DFT results

Within GGA-PBEsol, Ni23B6 [Fm-3m, No. 225] (remark: the magnetic order is undecided) is found to have a largest local moment of 0.34 μ_B, a magnetic polarization J of 0.07 T, a spin polarization ratio at the Fermi energy (absolute value) of 30 % and a lowest energy among non-FM spin configurations, referenced to FM of 2 meV per magnetic atom.
Rh3F4 [P1, No. 1] was studied in r2SCAN meta-GGA (remark: the magnetic order is undecided), where its largest local moment equals 1.23 μ_B, its magnetic polarization J equals 0.03 T, its spin polarization ratio at the Fermi energy (absolute value) equals 3 % and its lowest energy among non-FM spin configurations, referenced to FM equals -4 meV per magnetic atom.
Within r2SCAN meta-GGA, NbCr4C3 [R-3m] is found to have a largest local moment of 2.13 μ_B, a magnetic polarization J of 0.00 T and a spin polarization ratio at the Fermi energy (absolute value) of 0.00 %.
Within r²SCAN+rVV10, Ba5CuC2O2 [Pm, No. 6] (remark: the magnetic order is undecided) is found to have a largest local moment of 0.04 μ_B, a magnetic polarization J of 0.02 T and a spin polarization ratio at the Fermi energy (absolute value) of 17 %.